Computed values

Formula & Space group & Method & Density of electronic states g(E) within roughly 0.2 eV on either side of the Fermi level [states/eV per atom] \\
\hline
hexagonal Au3Ag2In & P-6m2 & HSEsol & 0.237 \\
hexagonal BaZnSn & P63/mmc & r2SCAN+SOC & 0.196 \\